oxygen vacancy near the a-Al2O3/a-In3GaZn2O8 interface, 2.3 Å into the amorphous In3GaZn2O8 from interface 1, at a site bonded to 2 Ga + 1 Zn, Fermi level at the VBM of amorphous In3GaZn2O8, against O2 molecules | HISS (remark: one site in one model; includes a wider rearrangement of the stack; not converged with the cell's size; a lower structure may be missing; not checked against measurements) | formation energy (charge +2): -2.56 eV
S vacancy near the interface of a-SiO2 on ML MoS2, 1.5 Å into the monolayer MoS2 from interface 2, at a site bonded to 3 Mo, Fermi level at the VBM of monolayer MoS2, against orthorhombic S8 | HSE06+D3(BJ) (remark: one site in one model; a nearby site is lower; the defect moves or rebonds away from this site; not converged with the cell's size; a broken-symmetry spin state; not checked against measurements) | formation energy (charge -1): 4.67 eV
F at an interstitial site in amorphous In-Zn oxide (In:Zn = 2:1 at. ratio), at a site where it rests at charge -1 as a fluoride ion, with F bonded to Zn at 2.01 Å, Zn at 2.08 Å, Zn at 2.29 Å, Fermi level at the conduction band minimum, against ½F2 | HSE06 (remark: a learned potential made the glass; not checked against measurements; one site in one model) | formation energy (charge -1): -2.65 eV
Al(C2H5)Cp adsorbed on Al-terminated γ-TiAl(110) | r2SCAN+rVV10//rev-vdW-DF2 (remark: the same calculation in rev-vdW-DF2 missed its lab check; some starts fell apart, so it may be short-lived; the slab's lower magnetic state isn't used) | formation energy (against Al(s), CH4(g) and H2(g)): 6.75 eV
CCHCHCO adsorbed on the Ir (211) facet | optB88-vdW//rev-vdW-DF2 (remark: the same calculation in rev-vdW-DF2 missed its lab check) | formation energy (against CH4(g), H2O(g) and H2(g)): 3.67 eV
CCN adsorbed on Si-terminated PtSi(011) (axes b < a < c) | optB88-vdW//rev-vdW-DF2 (remark: the same calculation in rev-vdW-DF2 missed its lab check) | formation energy (against CH4(g), NH3(g) and H2(g)): 4.55 eV
Zr(cyclo[CCHCHCHCH])(N(CH3)2)3 adsorbed on Si-terminated ZrSi2(021) (axes c < a < b) | optB88-vdW//rev-vdW-DF2 (remark: the same calculation in rev-vdW-DF2 missed its lab check; some starts fell apart, so it may be short-lived) | formation energy (against Zr(s), CH4(g), NH3(g) and H2(g)): 6.84 eV
SiHF2 on the Co/Si-terminated (100) surface of CoSi | RPBE//rev-vdW-DF2 (remark: the same calculation in rev-vdW-DF2 missed its lab check) | formation energy (against HF(g), SiH4(g) and H2(g)): -2.80 eV
missing oxygen atom in amorphous In-Ga oxide with an In-to-Ga atomic ratio of 1:1, mean over 4 sites with 2 In + 1 Ga around the O site, Fermi level at the conduction band minimum, against ½O2 | HSE06 (remark: a learned potential made the glass; not checked against measurements; some of its traps are shallow in r2SCAN, and may ionise in a larger cell) | formation energy (charge 0): 3.10 eV
oxygen interstitial (O_i) in a-In-Ga-Zn-O with In:Ga:Zn = 1:3:2, at a site where it rests at charge 0 as a peroxide ion, with O bonded to Ga at 1.88 Å, Zn at 2.08 Å, and O bonded to Ga at 1.84 Å, Fermi level at the conduction band minimum, against ½O2 | HISS (remark: a learned potential made the glass; not checked against measurements, and a related check on crystals missed; a single hole may be bound too weakly; one site in one model) | formation energy (charge -1): -0.23 eV
interstitial O2 molecule in 4:1:1 amorphous In-Ga-Zn oxide (ratio In:Ga:Zn), at a site beside a void where it rests at charge 0 as a triplet O2 molecule, with O bonded to no metal, and O bonded to In at 2.59 Å, Fermi level at the conduction band minimum, against O2 gas | HSE06 (remark: a learned potential made the glass; not checked against measurements, and a related check on crystals missed; without dispersion; one site in one model) | formation energy (charge 0): 0.91 eV | formation energy (charge -1): 0.16 eV | formation energy (charge -2): 0.04 eV
CHCHN adsorbed on the Si-terminated NiSi2(111) surface | RPBE//rev-vdW-DF2 (remark: the same calculation in rev-vdW-DF2 missed its lab check) | formation energy (against CH4(g), NH3(g) and H2(g)): 3.77 eV
TiN adsorbed on N/Ti-terminated TiN(100) | r2SCAN+rVV10//rev-vdW-DF2 (remark: the same calculation in rev-vdW-DF2 missed its lab check) | formation energy (against Ti(s), NH3(g) and H2(g)): 1.11 eV
CH3C(CH2)2NH2/β-Mo2N(001) (mixed Mo/N termination) | RPBE//rev-vdW-DF2 (remark: the same calculation in rev-vdW-DF2 missed its lab check) | formation energy (against CH4(g), NH3(g) and H2(g)): 3.58 eV
SiHOH adsorbed on the Mo (111) facet | r2SCAN+rVV10//rev-vdW-DF2 (remark: the same calculation in rev-vdW-DF2 missed its lab check) | formation energy (against H2O(g), SiH4(g) and H2(g)): -3.34 eV
Ni(tmeda)(C2H4)Cl adsorbed on Al/Ni-terminated NiAl(110), tmeda: tetramethylethylenediamine | rev-vdW-DF2 (remark: this method missed its lab check; a bond is so stretched that an adsorbate may be little more than its pieces; some starts fell apart, so it may be short-lived) | formation energy (against Ni(s), CH4(g), NH3(g), HCl(g) and H2(g)): 5.81 eV